Computed values

formula	space group	system	method	remark	net spin moment [μB/atom]
CaFeRuNi3	P6/mmm	1 + 1 superlattice	DFT-r2SCAN	-	1.12
MoTaO4	P2/m	-	r²SCAN+D3(BJ)	-	0.50
Ta3FeNi	Cmme	superlattice, 2/2 stacking	DFT-r2SCAN	-	0.34
SrEuCa2Mg2P2As2	Cm	superlattice, 1/1 stacking	mBEEF	-	0.70
MnAsTe2	R-3m	1 + 1 superlattice	DFT-HSE06	-	1.19
Fe3Co4Cu	P4/mmm	-	WC	-	1.76
TiNbCo4	F-43m	superlattice, 1/1 stacking	WC	-	0.23
VSe2	P-3m1	-	DFT (LDA)	-	0.00
Mn2SSe2	-	atomically thin sheet	HSE12s	-	1.60
MnFeCo6Ga4	Cmmm	1 + 1 superlattice	SCAN+rVV10	-	0.98
Mo2CoNi	I4/mmm	-	DFT-r2SCAN	-	0.26
Fe2Ga	P-3m1	-	DFT-HSE06	-	1.72
full-Heusler VRu2Si	-	-	TM	not the ground state	0.25
MnPt4Ni3	I4/mmm	-	DFT-PBEsol	-	0.70
Am2O2BrCl	P4mm	1 + 1 superlattice	LDA+U	-	2.00
Mg4Co2Zn3Cd3	R-3m	superlattice, 2/2 stacking	DFT-r2SCAN	-	0.24